Simulation summary

We ran r2SCAN+SOC on triclinic ordered Ta<sub>0.25</sub>Nb<sub>1.75</sub>C in No. 2 (far pair) and found that its density of states within about 0.4 eV of the Fermi energy is 0.344 states/eV per atom.
We ran MACE-MPA-0 (machine-learned potential) on hexagonal calcium zinc aluminum germanide Ca<sub>3</sub>ZnAl<sub>3</sub>Ge<sub>2</sub> in No. 189 and found that its atomic volume is 21.0 Å3/atom.
When the (11-20) surface of Pb4CdSTe4 in R-3m (8.8 Å film) is calculated with DFT-LDA, the theoretical energy gap is 0.95 eV.
When the point defect Mg<sub>Zn</sub> in cubic intermetallic ZrAgZn<sub>2</sub> in No. 225 (1 in 16) is calculated with BLYP (remark: doubtful: it includes the strain energy of another functional's geometry), the substitution energy is 0.10 eV.